Compound & Space group & System & Functional & Remark & Hall carrier concentration n_H at 295 K (from the magnitude of the mean R_H) [×10²² cm⁻³] & Hall mobility at 295 K divided by the mean free path in nm [cm² V⁻¹ s⁻¹] \\
\hline
A15 Mo3Os & Pm-3n, no. 223 & r2SCAN-optimized geometry & PBEsol + Boltzmann transport with a constant mean free path & the same calculation in r2SCAN missed its lab check; the mean Hall coefficient's sign depends on the scattering that is assumed & 14.2 & 0.568 \\
Lu2Ni2In & Cmmm, no. 65 & after r2SCAN structural relaxation, unit cell with c < a < b & r2SCAN + SOC + Boltzmann transport with a constant mean free path & the same calculation in r2SCAN missed its lab check; so anisotropic that a polycrystal's value can lie far from the mean & 5.34 & 0.868 \\
D024 TiPd3 & P63/mmc & r2SCAN structure & LAK + Boltzmann transport with a constant mean free path & the same calculation in r2SCAN missed its lab check & 0.973 & 1.86 \\
MnP-type molybdenum monoarsenide & - & DFT-r2SCAN optimised structure, b_0 < a_0 < c_0 & r2SCAN + SOC + Boltzmann transport with a constant mean free path & the same calculation in r2SCAN missed its lab check & 2.17 & 1.50 \\
K (elemental potassium) & Cmcm, no. 63 & structure optimized with r2SCAN, axes chosen so that c > b > a & PBEsol + Boltzmann transport with a constant mean free path & the same calculation in r2SCAN missed its lab check; in the main functional it relaxed into a higher symmetry & 1.29 & 2.10 \\
rock-salt YP & Fm-3m & r2SCAN structure & r2SCAN + SOC + Boltzmann transport with a constant mean free path & the same calculation in r2SCAN missed its lab check & 0.343 & 1.75 \\
LiAg2Al & Fm-3m & r2SCAN structure & HSE06 + Boltzmann transport with a constant mean free path & the same calculation in r2SCAN missed its lab check & 10.3 & 0.694 \\
Ni2GeP & Pbcm & r2SCAN structure, axes c < b < a & PBEsol + Boltzmann transport with a constant mean free path & the same calculation in r2SCAN missed its lab check & 38.1 & 0.163 \\
KNa2 & P63/mmc & r2SCAN structure & PBEsol + Boltzmann transport with a constant mean free path & the same calculation in r2SCAN missed its lab check; a lower, magnetic state may exist & 1.78 & 1.52 \\
Ca2SnGe2 & P4/mbm & r2SCAN structure & r2SCAN + Boltzmann transport with a constant mean free path & this method missed its lab check; the bands' parts of the mean Hall coefficient nearly cancel, so unequal scattering could change even its sign & 3.33 & 0.955 \\
Ni2Ga & P63/mmc, no. 194 & r2SCAN-optimized geometry & r2SCAN + SOC + Boltzmann transport with a constant mean free path & the same calculation in r2SCAN missed its lab check; the lattice has imaginary phonons at 295 K in one or more functionals; so anisotropic that a polycrystal's value can lie far from the mean & 19.5 & 0.272 \\
PbTaS2 & P63/mmc, no. 194 & r2SCAN-optimized geometry & HSE06 + Boltzmann transport with a constant mean free path & the same calculation in r2SCAN missed its lab check; may not be converged; so anisotropic that a polycrystal's value can lie far from the mean & 0.683 & 4.33 \\